r2SCAN on HSE06 geometries run on 4H-silicon carbide, point defect Tiᵢ, 4H polytype, charge +3, spin 1/2, about Cs symmetry, nucleus: Ti with 6 C at 1.96 to 2.42 Å and 6 Si at 2.23 to 2.54 Å, part of the defect and with the most spin (remark: a mean over unlike nuclei or directions) finished: spin density integrated over the atom's Voronoi cell = 0.598 electrons
DD-PBE0 on HSE06 geometries run on silicon (Si), Va_Si-Va_Si associate, charge -1, spin 1/2, about Cs symmetry, nucleus: Si with 4 Si at 2.35 to 2.37 Å, 8.86 Å from the atom with the most spin, mean of 2 alike (remark: the ground state is unsure; may not be the lowest state of this charge; may be spin-contaminated; not the lowest state that a search found) finished: spin density integrated over the atom's Voronoi cell = -0.025 electrons
r2SCAN on HSE06 geometries run on o-hafnium oxide (Pca2₁, #29), Va_Hf-Va_O associate, charge -1, spin 1/2, on the O site with 3 Hf at a mean 2.10 Å, about C1 symmetry, nucleus: Hf with 7 O at 2.03 to 2.25 Å, 2.08 Å from the atom with the most spin (remark: this charge is never the stable one; the electron may be partly the host's own) finished: spin density integrated over the atom's Voronoi cell = -0.013 electrons
PBEsol on HSE06 geometries run on α-quartz silica, C_O-C_O associate, charge -1, spin 1/2, about C1 symmetry, nucleus: Si with 3 O at 1.63 to 1.66 Å and 1 C at 1.81 Å, 1.81 Å from the atom with the most spin finished: spin density integrated over the atom's Voronoi cell = 0.049 electrons